B3LYP-D4/C-PCM gives the aqueous Si(OH)3-CH2SiH3 + HF2⁻ reaction (Si-C bond broken, SiC or SiCO cluster model) (no further explicit waters, etchant at 1 mol/L, associative path) (remark: this method missed its lab check; B3LYP-D4 and ωB97M-V disagree, so the saddle may be misplaced; with so few waters the separated reactants lie too high, so the etchant seems too reactive) a Gibbs energy rise at 25 °C (between the two points that set ωB97M-V's barrier) of 152.9 kJ/mol.

DD-r2SCAN gives the W_{Hf}–O_{i} complex in monoclinic HfO2 (P2_1/c) (in its lowest form at each charge) (remark: not checked against measurements) a relaxation volume (charge 0) of -4.5 Å³, a slope of the formation energy with tensile biaxial strain in the (001) plane (charge 0) of 167 meV/% and a slope of the formation energy with tensile strain under uniaxial stress along [100] (charge 0) of 100 meV/%.

r2SCAN+rVV10 gives an M-phase (P21/c) ZrO2 (-101) film with 8 layers of metal ions and vacuum on both sides (with 3 H2O taken up on each face per 35 Å² cell) (remark: not checked against measurements; sensitive to the arrangement of H; the k-mesh can miss a band edge) an ionisation energy (mean of both faces) of 6.46 eV, an electron affinity (mean of both faces) of 2.13 eV and a computed band gap (counting any surface states) of 4.33 eV.

r2SCAN ΔSCF on r2SCAN+rVV10 geometries predicts that a surface Ir atom (bonded to 9 Ir, and to F of the adsorbate; 0.1 Å above the adsorbate-free surface's top heavy atom) beside adsorbed atomic F on clean Ir(111) surface (coverage 0.98 per nm²) (remark: its lab check passed, but had no case like this) has a core-level Ir 4f7/2 binding energy (from the Fermi level, calibrated to one measured line) of 60.93 eV, a core-level Ir 4f7/2 binding-energy shift (relative to the substrate's own line) of 0.13 eV, an initial-state part of the Ir 4f7/2 shift (relative to the substrate's own line) of 0.13 eV and a final-state (screening) part of the Ir 4f7/2 shift (relative to the substrate's own line) of 0.00 eV.

r2SCAN+rVV10 predicts that wurtzite GaN co-doped with Zn on 8.33% of cation sites and O on 8.33% of anion sites (stress-free, one quasi-random Ga44Zn4N44O4 cell) has a density of 6.107 g/cm³, an effective polar phonon frequency (perpendicular to c) of 534 cm-1 and an effective polar phonon frequency (along c) of 512 cm-1.

HSE predicts that a silicon dangling bond with one oxygen and two silicon neighbors close to the interface of a HfO2/SiO2 bilayer on Si(001) (model 2) (0.6 Å into the Si from interface 1, the upper (001) face of Si against SiO2) (remark: one site in one model; this method failed its lab check) has a transition level above valence band of Si (+1/0) of 0.25 eV and a transition level above valence band of Si (0/-1) of 1.09 eV.

B2GP-PLYP-D3(BJ)//ωB97X-D3(BJ) predicts that the gas-phase dissociative ionization e⁻ + NiCl(OH) → Ni(OH) + Cl⁺ + 2 e⁻ (remark: not checked against measurements; spin-contaminated; an electronic state is unsure) has a thermochemical threshold energy at 0 K of 17.40 eV.

PBE0-D3(BJ)//ωB97X-D3(BJ) gives the gas-phase ion-pair formation e⁻ + SnH2Et → SnHEt⁺ + H⁻ + e⁻ (remark: not checked against measurements) a thermochemical threshold energy at 0 K of 9.18 eV.